DFT results

Task: estimate the AM05 result for cubic InIrFeHf [No. 216] (-1.2% biaxial strain in the (110) plane).
Answer: DOS within ~0.2 eV of E$_F$ 0.265 states/eV per atom and avg. Fermi velocity v$_F$ 2.421 10⁵ m/s

Q: What does HSE12 give for rhombohedral OsCsF$_6$ [No. 166] (remark: without LO-TO splitting)?
A: The ω$_{max}$(Γ) is 703 cm⁻¹.

Q: What does HSE06+D3 give for AsOF [P-1] (at 8 GPa)?
A: The calculated band gap is 5.0 eV.

Q: What does r2SCAN+D3(BJ) give for LuSb2O4Cl [No. 123] (+2.4% biaxial strain in (100), no Poisson relaxation) (remark: without LO-TO splitting)?
A: The ω$_{max}$(Γ) is 563 cm⁻¹.